Q: What does r2SCAN meta-GGA give for SrIrZnSn2 [P4/nmm, #129]?
A: The ΔE_f is -0.5 eV per atom.

Q: What does r2SCAN+rVV10 give for C3H8CaNO7P [P21, #4]?
A: The ΔE_f is -1.3 eV per atom.

Task: estimate the r2SCAN+rVV10 result for TlAcS2 [R-3m, #166].
Answer: ΔE_f -1.7 eV per atom

Task: estimate the r2SCAN meta-GGA result for Y4Fe4Ga [C2/m, #12].
Answer: ΔE_f 0.0 eV per atom